Q: What does r2SCAN+rVV10 give for a lone Ga adatom on the bare (010) face of NiSi (space group No. 62 in the Pnma setting, b shortest) (remark: probably depends on the cell's size; the thin slab distorts; the surface is metastable, as it has a lower form)?
A: The shortest distance to an Si atom at the most stable adsorption site is 2.42 Å, the vertical distance above the outermost atom of the clean surface, at the minimum-energy site is 1.07 Å, the net atomic charge from Bader analysis at the most stable site is 0.28 e and the unsigned Hirshfeld spin moment of the adatom in its ground-state adsorption site is 0.00 μB.